RuAl(110) (clean surface), Cl atom (in Cl3OW; bonded to W) of reacted WOCl4 (split into Cl3OW (on Al and Ru) and Cl (on Al and Ru)), coverage 1.00 per nm² by PBEsol ΔSCF on r²SCAN+rVV10 geometries (remark: not checked against measurements; other products may be lower) → chemical shift of the chlorine 2p3/2 binding energy relative to chlorine bonded to tungsten in WOCl4 vapour, corrected by adding the work function of the adsorbate-free surface -2.59 eV
As-substituted 3C-SiC (F-43m) at a doping level of 3.0×10²¹ atoms/cm³ (6.25% of C lattice positions), periodic array of neutral dopants, at the undoped r2SCAN lattice, no spin-orbit coupling by HSE06 on r²SCAN geometries (remark: not checked against measurements) → ΔE of the lowest split CBM level (doped minus undoped) -0.934 eV, unfolded spectral weight of the lowest component of the split conduction band minimum 32 %, energy shift on doping of the second-lowest component of the split conduction band minimum 0.033 eV, spectral weight of the second-lowest level of the split conduction band edge 66 %
gas-phase reaction Sb(SiMe3)3 + NH3 → Sb(SiMe3)2(NH2) + SiHMe3 by ωB97M-V//PBE0-D3(BJ) (remark: not checked against measurements; the barrier from the reactants' complex may be much higher) → one-step activation enthalpy at 298 K relative to the separated reactants 242.5 kJ/mol, ΔG^‡ at 298 K, 1 bar for one step, referenced to isolated reactants 283 kJ/mol, ΔG^‡ at 500 K, 1 bar for one step, referenced to isolated reactants 312 kJ/mol, ΔG^‡ at 700 K, 1 bar for one step, referenced to isolated reactants 341 kJ/mol
atomic H adsorbed on Ru(0001) precovered with 10.1 O per nm², 1.59 nm² cell by RPBE//rev-vdW-DF2 (remark: the same calculation in rev-vdW-DF2 missed its lab check on clean surfaces; the clean surface's cell may differ in width) → shift in adsorption energy vs. the clean surface (positive if weaker) 0.36 eV
amorphous phase of In-Ga-Zn-O with 1:1:4 cation stoichiometry, O atom (neighbours Zn at 1.95 Å (which has 4 O), Zn at 1.97 Å (3 O), Zn at 2.00 Å (4 O), In at 2.30 Å (5 O); 1.88 Å from the defect) at an O vacancy (charge +2; the missing O was bonded to 1 In and 3 Zn; nearest metals In at 2.0 Å, Zn at 2.4 Å, Zn at 2.4 Å, Zn at 2.5 Å and Zn at 3.1 Å), 1 eV broadening, energy scale calibrated to ZnO's measured peak by r²SCAN with half a core hole (remark: not checked against measurements; a learned potential made the glass) → peak absorption cross section at the oxygen K edge (1st peak out of 3) 1.25 Mb, X-ray absorption cross-section σ at the 2nd of 3 O K-edge peaks 1.01 Mb, σ_peak (O K-edge XAS, peak 3 of 3) 0.62 Mb
zinc-blende silicon carbide, carbon on the silicon site, 3C polytype, charge 0, Td symmetry by HSE06 at r²SCAN's lattice → ⟨d(C–C)⟩ over 4 C neighbors of the defect C 1.670 Å
isolated neutral Fe–Tc diatomic system, lowest electronic state found by scalar-relativistic r²SCAN → energy of the HOMO with the atoms 0.6 Å apart -3.92 eV, energy of the HOMO with the atoms 0.7 Å apart -4.15 eV, energy of the HOMO with the atoms 0.8 Å apart -4.23 eV, energy of the HOMO with the atoms 0.9 Å apart -3.51 eV, energy of the HOMO with the atoms 1 Å apart -3.52 eV, energy of the HOMO with the atoms 1.1 Å apart -3.49 eV
isolated neutral As–Mo diatomic system, lowest electronic state found, head-on collision, by centre-of-mass energy by scalar-relativistic LDA (remark: not checked against measurements) → distance of closest approach at 1 eV 1.728 Å, distance of closest approach at 3 eV 1.674 Å, distance of closest approach at 10 eV 1.547 Å, distance of closest approach at 30 eV 1.361 Å, distance of closest approach at 100 eV 1.100 Å, distance of closest approach at 300 eV 0.855 Å
amorphous InGaZnO4, Ga atom (bonded to 5 O; to 6 O without the defect; 2.34 Å from the defect) at an O vacancy (charge +2; the missing O was bonded to 2 In and 2 Ga; nearest metals Ga at 2.2 Å, In at 2.3 Å, Ga at 2.3 Å, In at 2.7 Å and Zn at 3.0 Å) by HSE06 on r²SCAN geometries (remark: such values missed their lab check; a learned potential made the glass; includes a lasting rearrangement of the glass) → C_Q(⁷¹Ga) 18.4 MHz
(111)-oriented polar orthorhombic ZrO2 (space group Pca2_1) between short-circuited (0001)-oriented titanium electrodes, 6 cation planes thick, hcp Ti strained to fit the film, single domain, polarization counted from cubic fluorite by spin-polarized r²SCAN+rVV10 on geometries relaxed without spin (remark: the same calculation in r2SCAN+rVV10 missed its lab check; the electrode is strained by up to 7.4%; an electrode reconstructed; an interface reacted; includes any change in the interface's bonding) → change in the interfacial barrier EC − EF on ferroelectric switching (P away from minus toward the electrode) -0.11 eV
MoCl on Mo(110) with 7.1 preadsorbed Cl atoms per nm², 1.12 nm² cell by rev-vdW-DF2 → nearest-neighbour distance from adsorbate Mo to surface Mo 2.44 Å, intra-adsorbate Mo–Cl bond length 2.31 Å
gas-phase reaction Ru(cymene) + Si(NH2)4 → RuH(NHSi(NH2)3)(cymene), second reactant: a molecular model of an amino group; surface modeled: silicon nitride; cymene: p-cymene by ωB97X-D3(BJ) (remark: the new group bends back onto the metal, which a surface may not allow) → r_H–N (broken bond, product geometry) 2.56 Å, H–N Mayer bond order in the product (broken bond) 0.00, distance between the newly bonded Ru and H atoms in the product 1.61 Å, Mayer bond order of the new Ru-H bond in the product 0.88, distance between the newly bonded Ru and N atoms in the product 2.11 Å, Mayer bond order of the new Ru-N bond in the product 0.65